MoCo2Pt (100) (space group No. 119), d_slab = 3.7 Å | BLYP (remark: doubtful: it includes the strain energy of another functional's geometry) | surface energy 2.1 J/m²
RaO (space group P63/mmc), (11-20) surface, 7.8 Å film | PET-MAD-S 1.6 (machine-learned potential) | surface energy 0.1 J/m²
AuSnSb2 (100) (space group No. 65), d_slab = 11.8 Å | PBEsol+D3 (remark: doubtful: it includes the strain energy of another functional's geometry) | surface energy 0.6 J/m²
CaAuAs (11-20) (space group No. 186), d_slab = 4.4 Å | PET-OMAD-S (machine-learned potential) | surface energy 0.9 J/m²